DFT results

the reaction RuF5* + Al* → RuF4* + AlF* on Ru(0001) precovered with 13.8 Al per nm², 1.02 nm² cell / harmonic transition-state theory on rev-vdW-DF2 (remark: this method missed its lab check on clean surfaces' barriers; an adsorbed state may be short-lived; it may split as it lands; the surface itself rearranges; the barrier may be too high, as the path starts above the reactants' lowest state; may be too fast, as any rise to the separated fragments isn't counted; further bonds break past the saddle) / log10 of the forward rate coefficient in s⁻¹ per surface site at 200 °C, for unit coverages of the reactants: -0.5 / log10 of the forward rate coefficient in s⁻¹ per surface site at 300 °C, for unit coverages of the reactants: 1.9 / log10 of the forward rate coefficient in s⁻¹ per surface site at 400 °C, for unit coverages of the reactants: 3.6
reaction Hf(CH3NCH2)(N(CH3)2)2(Cp)* → Hf(N(CH3)2)2(Cp)* + CH3NCH2* on Si-terminated HfSi(210) (axes b < c < a) / harmonic transition-state theory on RPBE//rev-vdW-DF2 (remark: no saddle was found on the path) / base-10 logarithm of the forward reaction rate constant in s⁻¹ at 200 °C: 12.9 / base-10 logarithm of the forward reaction rate constant in s⁻¹ at 300 °C: 13.1 / base-10 logarithm of the forward reaction rate constant in s⁻¹ at 400 °C: 13.1 / common logarithm of the rate constant of the back reaction in s⁻¹ per site, at 300 °C and unit coverages: 6.5
dissociation of adsorbed SiBr2N(CH3)2 into adsorbed N(CH3)2 and SiBr2 on Si/Ti-terminated C54-TiSi2(131) (axis setting a < b < c) / harmonic transition-state theory on optB88-vdW//rev-vdW-DF2 (remark: the same calculation in rev-vdW-DF2 missed its lab check on barriers; a bond is so stretched that an adsorbate may be little more than its pieces; only an estimate, as no saddle converged; a reactant or product has no intact minimum; further bonds break past the saddle) / base-10 logarithm of the forward reaction rate constant in s⁻¹ at 200 °C: 5.3 / base-10 logarithm of the forward reaction rate constant in s⁻¹ at 300 °C: 6.6 / base-10 logarithm of the forward reaction rate constant in s⁻¹ at 400 °C: 7.5
SiH2I2* → SiHI2* + H* on Co/Si-terminated CoSi(100) with 3.4 preadsorbed CO per nm², slab area 1.17 × 10⁻¹⁴ cm² per cell / harmonic transition-state theory on rev-vdW-DF2 (remark: this method missed its lab check on clean surfaces' barriers; an adsorbed state may be short-lived) / base-10 logarithm of the forward reaction rate constant in s⁻¹ at 200 °C: 10.9 / base-10 logarithm of the forward reaction rate constant in s⁻¹ at 300 °C: 11.4 / base-10 logarithm of the forward reaction rate constant in s⁻¹ at 400 °C: 11.7
the reaction MoCp2Cl2* → MoCpCl2* + (Cp)* on Mo(110) precovered with 9.1 NH per nm², 1.75 nm² cell / harmonic transition-state theory on optB88-vdW//rev-vdW-DF2 (remark: the same calculation in rev-vdW-DF2 missed its lab check on clean surfaces' barriers; the layer rearranges into a higher form than its reference, and a lower one may exist; an adsorbed state may be short-lived; the layer has a lower arrangement that the search missed; only an estimate, as no saddle converged; may be too fast, as any rise to the separated fragments isn't counted) / base-10 logarithm of the forward reaction rate constant in s⁻¹ at 200 °C: 3.2 / base-10 logarithm of the forward reaction rate constant in s⁻¹ at 300 °C: 4.8 / base-10 logarithm of the forward reaction rate constant in s⁻¹ at 400 °C: 5.9
the reaction cyclo[CCHCH(O)CHCH]* → cyclo[CCCHCH(O)CH]* + H* on Rh(100) / harmonic transition-state theory on optB88-vdW//rev-vdW-DF2 (remark: the same calculation in rev-vdW-DF2 missed its lab check on barriers) / base-10 logarithm of the forward reaction rate constant in s⁻¹ at 200 °C: 7.6 / base-10 logarithm of the forward reaction rate constant in s⁻¹ at 300 °C: 8.6 / base-10 logarithm of the forward reaction rate constant in s⁻¹ at 400 °C: 9.4 / common logarithm of the rate constant of the back reaction in s⁻¹ per site, at 300 °C and unit coverages: 8.8
elementary step Co(PF3)3* → Co(PF3)2* + PF3* on CoSi2(110) with mixed Co/Si termination / harmonic transition-state theory on r²SCAN+rVV10//rev-vdW-DF2 (remark: the same calculation in rev-vdW-DF2 missed its lab check on barriers) / base-10 logarithm of the forward reaction rate constant in s⁻¹ at 200 °C: 1.9 / base-10 logarithm of the forward reaction rate constant in s⁻¹ at 300 °C: 3.8 / base-10 logarithm of the forward reaction rate constant in s⁻¹ at 400 °C: 5.1 / common logarithm of the rate constant of the back reaction in s⁻¹ per site, at 300 °C and unit coverages: 1.9
the reaction Hf(MeCp)2N* → Hf(MeCp)2* + N* on Hf/N-terminated HfN(100) / harmonic transition-state theory on r²SCAN+rVV10//rev-vdW-DF2 (remark: the same calculation in rev-vdW-DF2 missed its lab check on barriers; an adsorbate's ring lies on the surface, and has nearly left its metal; the barrier may be far too high, as the path may not begin at the reactant's lowest pose) / base-10 logarithm of the forward reaction rate constant in s⁻¹ at 200 °C: -19.1 / base-10 logarithm of the forward reaction rate constant in s⁻¹ at 300 °C: -13.6 / base-10 logarithm of the forward reaction rate constant in s⁻¹ at 400 °C: -9.8
the reaction MoO2Br2* → MoO2Br* + Br* on Si-terminated Mo3Si(110) precovered with 7.4 Cl per nm², 1.35 nm² cell / harmonic transition-state theory on RPBE//rev-vdW-DF2 (remark: the layer rearranges into a higher form than its reference, and a lower one may exist; the barrier may be far too high, as the top wasn't joined to the reactant; no saddle, as the path falls straight to the products; may be too fast, as any rise to the separated fragments isn't counted) / base-10 logarithm of the forward reaction rate constant in s⁻¹ at 200 °C: -8.8 / base-10 logarithm of the forward reaction rate constant in s⁻¹ at 300 °C: -5.3 / base-10 logarithm of the forward reaction rate constant in s⁻¹ at 400 °C: -2.8 / common logarithm of the reaction probability per surface collision from the gas phase at 300 °C, layer blocking not included: -24.3
the reaction Zr(cyclo[C(CH2)CHCHCHCH])* → Zr* + cyclo[C(CH2)CHCHCHCH]* on Al-terminated D023-ZrAl3(110) / harmonic transition-state theory on rev-vdW-DF2 (remark: this method missed its lab check on barriers; a much lower path may exist) / base-10 logarithm of the forward reaction rate constant in s⁻¹ at 200 °C: -13.9 / base-10 logarithm of the forward reaction rate constant in s⁻¹ at 300 °C: -9.3 / base-10 logarithm of the forward reaction rate constant in s⁻¹ at 400 °C: -6.0 / common logarithm of the rate constant of the back reaction in s⁻¹ per site, at 300 °C and unit coverages: 7.2
reaction Ir(C2H4)2(acac)* → Ir(C2H4)(acac)* + C2H4* on Ir(111) precovered with 23.0 B per nm², 1.61 nm² cell, acac: acetylacetonate / harmonic transition-state theory on r²SCAN+rVV10//rev-vdW-DF2 (remark: the same calculation in rev-vdW-DF2 missed its lab check on clean surfaces' barriers; the layer has a lower arrangement that the search missed; the search may have missed a lower arrangement of the layer; DFT didn't follow the whole path; may be too fast, as any rise to the separated fragments isn't counted) / base-10 logarithm of the forward reaction rate constant in s⁻¹ at 200 °C: 0.0 / base-10 logarithm of the forward reaction rate constant in s⁻¹ at 300 °C: 2.0 / base-10 logarithm of the forward reaction rate constant in s⁻¹ at 400 °C: 3.5 / log10 γ at 300 °C, γ = reaction probability per gas-surface collision: 0.0
reaction Ta((CH3)3CN)(N(CH3)2)3(NH2)* + H* → Ta((CH3)3CN)(N(CH3)2)2(NH2)* + HN(CH3)2* on N-terminated ε-TaN(10-11) / harmonic transition-state theory on r²SCAN+rVV10//rev-vdW-DF2 (remark: the same calculation in rev-vdW-DF2 missed its lab check on barriers; only an estimate, as no saddle converged; further bonds break past the saddle) / log10 of the forward rate coefficient in s⁻¹ per surface site at 200 °C, for unit coverages of the reactants: -8.7 / log10 of the forward rate coefficient in s⁻¹ per surface site at 300 °C, for unit coverages of the reactants: -4.9 / log10 of the forward rate coefficient in s⁻¹ per surface site at 400 °C, for unit coverages of the reactants: -2.2 / common logarithm of the rate constant of the back reaction in s⁻¹ per site, at 300 °C and unit coverages: -13.5